Simulation summary

## extra oxygen atom in an interstitial position near the SiO2/SiC(11-20) boundary (4H polytype), z = 0.0 Å into a-SiO2 (z = 0 at interface 1), nearest bonded atoms 3 Si at q = +2 and 2 Si at q = -2
HISS results
remark: one site in one model; includes a wider rearrangement of the stack; the defect moves or rebonds away from this site; its depth differs with its charge; the same calculation in HSE06 missed its lab check
Fermi level above the 4H-SiC VBM at which charge states +2 and 0 have equal formation energy: 1.22 eV